Relaxed structures from a DFT study of the gas-phase protolysis Rh(hfac)(CO)2 + HI → RhI(CO)2 + Hhfac; Hhfac: hexafluoroacetylacetone (enol), hfac: hexafluoroacetylacetonate

They can include metastable forms and fragments. Learned potentials proposed many of the starting structures.

The products' complex (7 C, 6 F, 2 H, 1 I, 4 O and 1 Rh atoms, singlet), relaxed in ωB97X-D3(BJ):
21
pbc="F F F"
Rh 0.366 -2.527 1.081
C 0.247 -2.129 2.92
O 0.186 -1.927 4.039
C 0.552 -4.316 1.434
O 0.666 -5.429 1.645
O 1.16 0.346 -2.035
C 0.468 1.39 -1.676
C -0.327 1.558 -0.572
H -0.877 2.488 -0.452
C -0.439 0.526 0.409
O 0.227 -0.513 0.368
C -1.416 0.712 1.598
F -2.234 -0.341 1.688
F -0.71 0.804 2.736
F -2.157 1.818 1.471
C 0.635 2.523 -2.701
F 1.924 2.873 -2.784
F -0.074 3.606 -2.354
F 0.222 2.118 -3.906
I 0.572 -3.132 -1.446
H 1.01 -0.446 -1.463
